Simulation summary

According to DFT (r2SCAN), a (110)-oriented surface of tetragonal CoFe2 (I4/mmm, no. 139) has a specific surface energy of 2.69 J/m2.

According to Boltzmann equation in PET-MAD, on a structure that the potential relaxed and DFT didn't, zinc-blende beryllium sulphide (F-43m, no. 216) (temperature: 300, grain: 20) has a relative coherence contribution to the lattice thermal conductivity at 300 K (BTE, machine-learned potential) of 0.62 %, a relative contribution of four-phonon processes to the scattering of heat-carrying modes at 300 K, from the Boltzmann transport equation with a machine-learned potential of 5.6 %, a Λ50 at 300 K (phonon BTE, MLIP) of 203.1 nm, an a-axis lattice thermal conductivity at 300 K (BTE, machine-learned potential) of 162.87 W/(m K), a κ_lat along the b axis at 300 K from the phonon Boltzmann equation with a machine-learned potential of 162.87 W/(m K) and a κL,c(300 K) from MLIP + phonon BTE of 162.87 W/(m K).

At the r2SCAN+rVV10 level, hexagonal KNbSe2 (P6_3/mmc, no. 194) shows a Debye sound velocity of 3.14 km s⁻¹, a maximum sound velocity over all directions of 5.12 km s⁻¹, a slowest speed of sound in any crystal direction of 2.72 km s⁻¹, a polycrystalline acoustic impedance of 25.7 MRayl and a minimum lattice thermal conductivity at 300 K (Cahill model) of 0.68 W/(m K).

According to DFT (r2SCAN), rhombohedral AlLiN16Si7W4 (R-3m, no. 166) has a volume per atom of 10.5 Å³/atom.